DFT results

With r²SCAN, we obtain for monoclinic TiCoNi$_{4}$Al$_{4}$ (space group No. 8) a formation energy of -0.61 eV atom⁻¹.
With GGA-PBEsol, we obtain for hexagonal LuPdAl (space group No. 189) a formation energy of -0.87 eV atom⁻¹.